r2SCAN predicts that NiLa₄ in I4/m has a density of electronic states at εF of 0.98 per eV per atom.

r2SCAN predicts that ZrCuSrS₃ in Cmcm has a density of electronic states at εF of 0.34 per eV per atom.

r2SCAN predicts that Al₄AgY₅ in P4/mmm has a density of electronic states at εF of 0.52 per eV per atom.

r2SCAN predicts that TaCu5Zn4 in P4/mmm has a density of electronic states at εF of 0.35 per eV per atom.

r2SCAN predicts that Nb6Pd5Au in Immm has a density of electronic states at εF of 0.63 per eV per atom.

r2SCAN gives Sn₄Ga₂Ba₃ in C2/m a density of electronic states at εF of 0.50 per eV per atom.

r2SCAN predicts that SnPd₄Si in Pnma has a density of electronic states at εF of 0.20 per eV per atom.

r2SCAN gives Ag₂SrAs₂ in P4/nmm a density of electronic states at εF of 0.34 per eV per atom.

r2SCAN gives Pd₉NbSb₂ in P4/mmm a density of electronic states at εF of 0.68 per eV per atom.

r2SCAN gives Ti10GaSb5 in I422 a density of electronic states at εF of 0.88 per eV per atom.

r2SCAN predicts that Au₃CuCa in I4mm has a density of electronic states at εF of 0.40 per eV per atom.

r2SCAN gives YCo6P4 in P-6m2 a density of electronic states at εF of 0.31 per eV per atom.

r²SCAN+rVV10 gives PuLiCs₂At₆ in Fm3̄m a density of electronic states at εF of 1.02 per eV per atom.

r²SCAN+rVV10 gives BiY₈Sb₃Te₄ in R3̄m a density of electronic states at εF of 0.38 per eV per atom.

r2SCAN predicts that Sr8Pd3In4N5 in Immm has a density of electronic states at εF of 0.43 per eV per atom.

r2SCAN predicts that Rh₄FeSc₃ in P4/mmm has a density of electronic states at εF of 0.32 per eV per atom.

r2SCAN gives ScMgIrPt in F-43m a density of electronic states at εF of 0.26 per eV per atom.

r2SCAN gives Co3NiRh4 in I4/mmm a density of electronic states at εF of 0.86 per eV per atom.

r2SCAN gives AuPdCaSr in Amm2 a density of electronic states at εF of 0.40 per eV per atom.

r2SCAN gives Sn₂Zr₈C₃N₃ in P3̄m1 a density of electronic states at εF of 0.28 per eV per atom.

r2SCAN gives Ir₂La₆O in P2₁/c a density of electronic states at εF of 0.74 per eV per atom.

r²SCAN+rVV10 gives Rh₂BaSb in R3̄m a density of electronic states at εF of 0.42 per eV per atom.

r2SCAN predicts that B2 RuTa has a density of electronic states at εF of 0.99 per eV per atom.

r2SCAN gives CaRh2Ga3 in P6/mmm a density of electronic states at εF of 0.58 per eV per atom.

r2SCAN predicts that CoLa₂C₄ in Ibam has a density of electronic states at εF of 0.25 per eV per atom.

r2SCAN gives Ag₂RuLa₈ in C2/m a density of electronic states at εF of 1.07 per eV per atom.

r2SCAN gives Al₄GaCu in I4₁/amd a density of electronic states at εF of 0.26 per eV per atom.

r2SCAN gives Ga₂PtPdBa in I4̄m2 a density of electronic states at εF of 0.45 per eV per atom.

r2SCAN gives PtRh2Te2 in Ibam a density of electronic states at εF of 0.30 per eV per atom.

r2SCAN predicts that YNi3Be2 in P6/mmm has a density of electronic states at εF of 0.44 per eV per atom.

r2SCAN predicts that CaFe2AsP in I4mm has a density of electronic states at εF of 0.14 per eV per atom.

r2SCAN predicts that Pd₈Mn₂Ti in C2/m has a density of electronic states at εF of 0.45 per eV per atom.